Calculated properties

We ran r2SCAN ΔSCF on Au on Si's site next to interstitial H in diamond cubic Si (Fd-3m) (charge -2, atom: Au with 1 H at 1.62 Å and 4 Si at 2.37 to 2.40 Å, part of the defect) (remark: such values missed their lab check, which had only other elements; the reference defect: the ground state's spin is unsure; one k-point can split like atoms by about 0.3 eV; the frozen core may make Au's shifts too large; less sure, as charge may have moved towards the hole) and found that its Au 4f binding energy minus that of gold substituting for silicon in charge state -1 is 0.02 eV and its final-state component of the Au 4f CLS (vs. Au_Si with q = -1) is 0.05 eV.

When Au on Hf's site in monoclinic HfO2 (P21/c) (charge +1, atom: Au with 6 O at 1.97 to 2.11 Å, part of the defect) is calculated with HSE06 ΔSCF on r2SCAN geometries (remark: such values missed their lab check, which had only other elements; the frozen core may make Au's shifts too large), the Au 4f binding energy minus that of gold substituting for hafnium in charge state -3 is 5.60 eV.

When substitutional Au on the Si site in β-silicon nitride (P63/m) (charge -1, atom: Au with 4 N at 1.97 to 2.22 Å, part of the defect) is calculated with r2SCAN ΔSCF (remark: such values missed their lab check, which had only other elements; the ground state's spin is unsure; the frozen core may make Au's shifts too large; less sure, as charge may have moved towards the hole), the Au 4f binding energy minus that of gold substituting for silicon in charge state -3 is 2.57 eV and the final-state component of the Au 4f CLS (vs. Au_Si with q = -3) is -0.56 eV.